First-principles data

* reaction Al(Me-amd)(C2H5)* → Al(C2H5)* + Me-amd* on Al/Cu-terminated θ-CuAl2(101), Me-amd: N,N'-dimethylacetamidinate: RPBE//rev-vdW-DF2 (remark: this method puts whole depositions too far uphill) reaction energy E<sub>rxn</sub>, non-interacting separate adsorbates 0.09 eV
* the reaction N2H4* → 2 NH2* on Rh(111) precovered with 9.9 CO per nm², 1.01 nm² cell: r2SCAN+rVV10//rev-vdW-DF2 (remark: not checked against measurements; the slab's lower magnetic state isn't used) reaction energy E<sub>rxn</sub>, non-interacting separate adsorbates -0.25 eV
* the reaction N2H4* → NH2NH* + H* on Ru(0001) precovered with 1.3 dmpd per nm², 1.59 nm² cell, dmpd: 2,4-dimethylpentadienyl: optB88-vdW//rev-vdW-DF2 (remark: not checked against measurements) reaction energy E<sub>rxn</sub>, non-interacting separate adsorbates -0.65 eV
* elementary step CH<sub>2</sub>NH* + * → CH<sub>2</sub>N* + H* on Ni<sub>2</sub>Al<sub>3</sub>(10-11) with Al termination: optB88-vdW//rev-vdW-DF2 (remark: not checked against measurements) reaction energy E<sub>rxn</sub>, non-interacting separate adsorbates -0.11 eV
* step Zr(C<sub>2</sub>H<sub>5</sub>)Cl<sub>3</sub>* + H* -> ZrCl<sub>3</sub>* + C<sub>2</sub>H<sub>6</sub>* over Al-terminated D0₂₃ ZrAl<sub>3</sub>(110): r2SCAN+rVV10//rev-vdW-DF2 (remark: this method puts whole depositions too far uphill) reaction energy E<sub>rxn</sub>, non-interacting separate adsorbates 0.39 eV
* the reaction CH3OH* → CH3O* + H* on Mo(110) precovered with 2.3 acac per nm², 1.75 nm² cell, acac: acetylacetonate: optB88-vdW//rev-vdW-DF2 (remark: not checked against measurements; the layer has a lower arrangement that the search missed) reaction energy E<sub>rxn</sub>, non-interacting separate adsorbates -1.17 eV
* bond cleavage in HCOOH* to yield COOH* and H* on Ir(211) with an acetylacetonate adlayer of 1.6 ligands nm⁻², 1.82 nm² cell, acac: acetylacetonate: r2SCAN+rVV10//rev-vdW-DF2 (remark: not checked against measurements; the layer rearranges into a lower form than its reference; the layer has a lower arrangement that the search missed; the search may have missed a lower arrangement of the layer) reaction energy E<sub>rxn</sub>, non-interacting separate adsorbates -1.37 eV
* the reaction CH3C(CH2)O* → CH2C(CH2)O* + H* on Pt(111): optB88-vdW//rev-vdW-DF2 (remark: not checked against measurements) reaction energy E<sub>rxn</sub>, non-interacting separate adsorbates -0.11 eV